Computed values

formula  space group  system  functional  nearest-neighbour As–Se distance, charge state +1 [angstrom]  As displacement from the ideal lattice site, charge state +1 [angstrom]  nearest-neighbour As–Se distance, charge state 0 [angstrom]  As displacement from the ideal lattice site, charge state 0 [angstrom]  nearest-neighbour As–Se distance, charge state -1 [angstrom]  As displacement from the ideal lattice site, charge state -1 [angstrom]
2H-MoSe2  P63/mmc  As on Mo's site  HSE06  2.48  0.70  2.46  0.61  2.49  0.57